Computed values

When SiGe (F-43m) with a substitutional magnesium concentration of 1.5×10²¹ cm⁻³ (6.25% of the silicon sublattice) (chemically ordered alloy, periodic neutral impurities, r2SCAN lattice of the undoped host, spin-orbit coupling neglected) is calculated with HSE06 on r2SCAN geometries (remark: not checked against measurements; its carriers are neither clearly free nor bound), the host-core-aligned shift of the conduction band minimum (CBM) with doping is 0.115 eV, the band-unfolding weight of the CBM state is 95 % and the projection of the CBM state onto Mg is 0.9 %. When diamond (Fd-3m) with In_C defects at a concentration of 5.5×10²¹ cm⁻³ (site fraction 3.12%) (neutral dopants in a periodic supercell, undoped r2SCAN lattice parameters, without SOC) is calculated with DFT-r2SCAN (remark: not checked against measurements; its carriers are neither clearly free nor bound), the host-core-aligned shift of the conduction band minimum (CBM) with doping is 0.183 eV, the band-unfolding weight of the CBM state is 75 % and the projection of the CBM state onto In is 6.0 %. When 4H-SiC (space group P6₃mc) in which Cd replaces 2.78% of the Si atoms (1.3×10²¹ cm⁻³) (periodic supercell, dopant charge state q = 0, h site next to 4 C, undoped r2SCAN cell parameters, site point group 3m, SOC not included) is calculated with LAK on r2SCAN geometries (remark: not checked against measurements; another form is close in energy, and other methods may prefer it), the host-core-aligned shift of the conduction band minimum (CBM) with doping is 0.125 eV, the band-unfolding weight of the CBM state is 95 %, the projection of the CBM state onto Cd is 1.4 % and the conduction-band-edge spin splitting ΔEc (minority − majority) is 0.019 eV. We ran LAK on r2SCAN geometries on cubic BN (F-43m) with Mg on 1.56% of the B sites (1.3×10²¹ cm⁻³) (periodic array of neutral dopants, at the undoped r2SCAN lattice, no spin-orbit coupling) (remark: not checked against measurements; its carriers are neither clearly free nor bound) and found that its host-core-aligned shift of the conduction band minimum (CBM) with doping is 0.015 eV, its band-unfolding weight of the CBM state is 98 %, its projection of the CBM state onto Mg is 1.1 % and its conduction-band-edge spin splitting ΔEc (minority − majority) is 0.001 eV. When diamond (Fd-3m) with Al_C defects at a concentration of 5.5×10²¹ cm⁻³ (site fraction 3.12%) (neutral dopants in a periodic supercell, undoped r2SCAN lattice parameters, without SOC) is calculated with LAK on r2SCAN geometries (remark: not checked against measurements; its carriers are neither clearly free nor bound), the host-core-aligned shift of the conduction band minimum (CBM) with doping is 0.191 eV, the band-unfolding weight of the CBM state is 88 % and the projection of the CBM state onto Al is 5.0 %. When AlP (F-43m) with Mg on 1.56% of the Al sites (3.8×10²⁰ cm⁻³) (periodic array of neutral dopants, at the undoped r2SCAN lattice, no spin-orbit coupling) is calculated with HSE06 on r2SCAN geometries (remark: not checked against measurements; its carriers are neither clearly free nor bound), the host-core-aligned shift of the conduction band minimum (CBM) with doping is 0.025 eV, the band-unfolding weight of the CBM state is 99 % and the projection of the CBM state onto Mg is 0.2 %. We ran TASK on r2SCAN geometries on beryllium-doped 4H-SiC (P6_3mc) with [Be_Si] = 7.6×10²⁰ cm⁻³ (1.56% of that sublattice) (periodic supercell, dopant charge state q = 0, h site next to 4 C, undoped r2SCAN cell parameters, site point group 3m, SOC not included) (remark: not checked against measurements; another form is close in energy, and other methods may prefer it; its carriers are neither clearly free nor bound) and found that its host-core-aligned shift of the conduction band minimum (CBM) with doping is 0.077 eV, its band-unfolding weight of the CBM state is 99 %, its projection of the CBM state onto Be is 0.1 % and its conduction-band-edge spin splitting ΔEc (minority − majority) is 0.005 eV. We ran HSE06 on r2SCAN geometries on InAlP2 (P-4m2) with Ge on 6.25% of the P sites (1.4×10²¹ cm⁻³) (ordered alloy, periodic array of neutral dopants, at the undoped r2SCAN lattice, no spin-orbit coupling) (remark: not checked against measurements; its carriers are neither clearly free nor bound) and found that its host-core-aligned shift of the conduction band minimum (CBM) with doping is 0.037 eV, its band-unfolding weight of the CBM state is 99 % and its projection of the CBM state onto Ge is 1.3 %.